## Cd3SSeTe in Imm2
DFT (PBEsol) results
remark: without LO-TO splitting
top zone-centre optical mode: 246 cm⁻¹

## 2H-TaS2 in P63/mmc, +3% uniaxial strain along [1-100]
r²SCAN-L results
electronic density of states near the Fermi level (within about 0.2 eV): 0.821 states/eV per atom

## BaLaAgS3 in Cmcm, ε_[001] = +3%, uniaxial
DFT (r2SCAN) results
energy relative to the unstrained structure: 5.064 meV atom⁻¹
σ_uniaxial (tensile > 0): 1.993 GPa

## RuAsTe in P21/c, +5.4% shear strain between [100] and [010]
DFT (PBEsol) results
remark: without LO-TO splitting
top zone-centre optical mode: 314 cm⁻¹

## NiAs-type PtSn in P63/mmc, +1.6% biaxial strain in the (11-20) plane
DFT (r2SCAN) results
lattice constant a: 4.166 angstrom
cell length c: 5.565 angstrom
volumetric mass density: 12.69 g cm⁻³
mean NN distance: 2.759 angstrom
minimum distance from Sn to its nearest neighbors: 2.759 angstrom
maximum first-shell Sn–neighbour separation r_max: 2.764 angstrom
lab value: unstrained PtSn (NiAs type, P63/mmc): a = 4.1, c = 5.43 Å (composition may deviate from nominal); unstrained PtSn (niggliite, nickeline group, P63/mmc): density 13.18 g/cm³

## Co4Pd5 in I4/mmm
DFT (r2SCAN) results
electronic density of states near the Fermi level (within about 0.2 eV): 0.675 states/eV per atom
spin polarization near E_F: -64.09 %
maximum local spin moment: 2.173 μB

## ordered Cs0.25Rb0.25K0.5I in P2/m, at 1 gigapascals
DFT (r2SCAN) results
maximum first-shell Cs–neighbour separation r_max: 3.722 angstrom
volumetric change: -7.149 %

## HfTiMoCo in P4mm
DFT (r2SCAN) results
electronic density of states near the Fermi level (within about 0.2 eV): 0.827 states/eV per atom
average electron speed at the Fermi level: 3.860 10⁵ m/s
spin polarization near E_F: -1.20 %
maximum local spin moment: 1.232 μB

## YPd2AgGa2 in P-3m1
r²SCAN-L results
E_form: -0.62 eV per atom

## MgAu2Ga in P4/mmm
DFT (r2SCAN) results
B_0: 102 GPa

## Cs2ThSnS4 in P2/m
DFT (PBEsol) results
E_form: -1.40 eV per atom

## Ru2Ni in P-3m1
DFT (PBEsol) results
electrical resistivity at 300 K: 14.5 μΩ cm

## ordered CdIn0.5Ga1.5O4 in R-3m
PET-OMAD-S (machine-learned potential) results
remark: without LO-TO splitting
top zone-centre optical mode: 650 cm⁻¹

## HfZrS2Te2 in Cm, +1% biaxial strain in the (100) plane
HSE06+D3(BJ) results
cell volume per atom: 25.6 A^3/atom

## Cu3N in Pm-3m, +0.8% biaxial strain in the (110) plane
DFT (r2SCAN) results
energy relative to the unstrained structure: 0.916 meV atom⁻¹
average of the two in-plane principal stresses (tension taken as positive): 1.341 GPa

## ordered MgLaAgSi0.5Ge1.5 in C2
DFT (PBEsol) results
cell volume per atom: 20.6 A^3/atom

## Zr2S in P63/mmc, ε_[0001] = +0.75%, uniaxial
HSEsol results
calculated electronic band gap: 0.00 eV

## LaAgSn in F-43m
MS2 results
electronic density of states near the Fermi level (within about 0.2 eV): 0.102 states/eV per atom

## LaZnIn2 in C2/m
DFT (r2SCAN) results
lattice constant a: 6.541 angstrom
lattice parameter b: 6.556 angstrom
cell length c: 4.716 angstrom
volumetric mass density: 7.125 g cm⁻³
mean NN distance: 3.271 angstrom
mean bond length at the La site for 12-fold coordination: 3.295 angstrom

## NbRuIrCo in Pmmm, +0.8% biaxial strain in the (001) plane
DFT (r2SCAN) results
electronic density of states near the Fermi level (within about 0.2 eV): 0.775 states/eV per atom
average electron speed at the Fermi level: 4.259 10⁵ m/s
energy relative to the unstrained structure: 2.595 meV atom⁻¹
average of the two in-plane principal stresses (tension taken as positive): 3.625 GPa

## ordered ZnSe0.5Te0.5 in P3m1, at 0.5 gigapascals
DFT (LDA) results
calculated electronic band gap: 0.30 eV
lab value: ZnSe0.5Te0.5 (alloy, F-43m) at ambient pressure: band gap 2.3 eV

## half-Heusler LuPdBi
optB86b-vdW+U results
cell volume per atom: 24.0 A^3/atom

## MgHfSiO5 in Cc
DFT (PBEsol) results
lowest Γ-point phonon frequency excluding acoustic modes (imaginary reported as negative): 86.10 cm⁻¹
mean high-frequency relative permittivity: 3.425
zero-frequency electronic refractive index (directional average): 1.851

## ZnScSe2 in R-3m, lattice fixed to that of MgScSe2
DFT (r2SCAN) results
electronic density of states near the Fermi level (within about 0.2 eV): 0.570 states/eV per atom
average electron speed at the Fermi level: 2.987 10⁵ m/s
polarization-averaged intraband plasma energy: 2.786 eV
in-plane Drude plasma frequency: 2.549 eV
unscreened plasma frequency along c: 3.208 eV
⟨ρλ⟩ (orientational average): 22.23 10⁻¹⁶ Ω m²